Calculated properties

| Crystal | Case | Functional | Remark | Result |
|---|---|---|---|---|
| amorphous oxide with a metal composition of In:Ga:Zn = 4:2:3 | O atom (bonded to 1 In and 2 Ga; 3.36 Å from the defect) at interstitial H (charge +1; as a hydroxyl; nearest metals Zn at 2.5 Å, In at 2.6 Å, In at 2.9 Å, In at 3.1 Å and Ga at 3.2 Å) | DFT (r2SCAN) | not checked against measurements; a learned potential made the glass; without the cell's charged background, about 0.2 eV higher per unit of positive charge; with the core hole its sign may differ | O 1s binding energy shift in the initial-state approximation, relative to the O mean in the pristine film 0.29 eV; O 1s binding energy shift in the initial-state approximation, relative to the same atom without the defect -0.03 eV |
| clean amorphous InGaZnO4 | surface O atom (bonded to 2 Ga and Zn; 3.1 Å below the surface's top heavy atom) | r²SCAN on r²SCAN+rVV10 geometries | one small patch, and a learned potential made the glass | ground-state Bader charge of O -1.27 e; Bader charge of O with the core hole (hole charge included) -0.78 e |